Simulation summary

According to PBEsol, Hf₂NbSc (space group Pmm2) (-2% biaxial strain in the (001) plane) has a density of electronic states g(E) within roughly 0.2 eV on either side of the Fermi level of 1.005 states/eV per atom, an average vF of 2.771 10⁵ m/s, an E_strain of 9.865 meV per atom and a ⟨σ∥⟩ (tension positive) of -3.794 GPa.